First-principles data

SiTeS (I212121); r2SCANh; theoretical band gap 1.99 eV
niobium vanadium carbide (NbVC) (P3m1, no. 156), (11-20) surface, 7.5 Å film; DFT (LDA); density of states within about 0.2 eV of the Fermi level 0.784 states/eV per atom
Si2CGe (R3m), neutral Ge-on-Si antisite (site 3 of 4), 32-atom cell, from the pure elements; MACE-MPA-0 (machine-learned potential) (remark: doubtful: it includes the strain energy of another functional's geometry); formation energy 0.29 eV
intermetallic AgAl(11-20) (P-6m2, no. 187), 8.8 Å film; PET-OMat-S (machine-learned potential); surface energy 0.84 J/m2
nickel silicide (NiSi₂) (Fm-3m, no. 225), (111) surface, 18.7 Å film; DFT (LDA); work function 4.62 eV; vs measured: NiSi2 (Fm-3m): work function 5.03 eV
In2PAs (R3m), (11-20) surface, 8.5 Å film; DFT-PBEsol; surface energy 0.59 J/m2
orthorhombic SnPd(100), 12.3 Å film; SCAN (remark: doubtful); density of states within about 0.2 eV of the Fermi level 0.354 states/eV per atom
indium aluminum nitride (InAlN₂) (I-42d, no. 122), (110) surface, 4.9 Å film; DFT (LDA); surface energy 2.16 J/m2
magnesium iodide (MgI₂), 2D slab; DFT (LDA); lattice constant a 4.074 Å; mean distance to the nearest neighbour 2.879 Å; height between the outermost atoms 3.319 Å; mean distance from I to its 3 nearest neighbours 2.879 Å
Sn₂SiGeS₄Se₄ (C2, no. 5); DFT-PBEsol; density 4.042 g/cm³; mean distance to the nearest neighbour 2.269 Å; lattice constant a 8.222 Å; lattice constant b 9.577 Å; lattice constant c 8.167 Å; β of the conventional cell 91.96 °
AlGaNP(11-20) (R3m, no. 160), 6.9 Å film; DFT (LDA); ionization energy 4.89 eV
In₄SbP₃ (P-43m, no. 215), silicon substituting for antimony, 1 in 4; DFT-r2SCAN; lattice constant a 6.034 Å; mean distance from the doped site to its 4 nearest neighbours 2.543 Å; change in volume per atom -1.621 %